- α-quartz SiO2(0001) with 9.7 geminal silanols per nm², C atom (in C12H33N4Zr; bonded to 3 H and N; one of 4 alike) of reacted Zr(NEtMe)4 (turned into C12H33N4Zr (with H from the slab, on O)), coverage 0.70 per nm²: HSE06 ΔSCF on r²SCAN+rVV10 geometries (remark: not checked against measurements; other products may be lower) core-level C 1s binding-energy shift (relative to C bonded to 3 H and N in gaseous Zr(NEtMe)4, a mean over 4 such atoms) -0.11 eV
- O/TiN(111) (1 ML in bulk-continuation N sites, 1/3 of the O present as OH), C atom (in C12H35HfN4; bonded to 2 H, N and C; one of 4 alike) of reacted Hf(NEtMe)4 (turned into C12H35HfN4 (with H3 from the slab, on O)), coverage 0.62 per nm²: r²SCAN ΔSCF on r²SCAN+rVV10 geometries (remark: not checked against measurements; an idealized termination; other products may be lower; the hole is probably overscreened in this small cell) core-level C 1s binding-energy shift (relative to C bonded to 2 H, N and C in gaseous Hf(NEtMe)4, after adding the adsorbate-free surface's work function) 0.00 eV, final-state (screening) part of the C 1s shift (relative to C bonded to 2 H, N and C in gaseous Hf(NEtMe)4, after adding the adsorbate-free surface's work function) -1.49 eV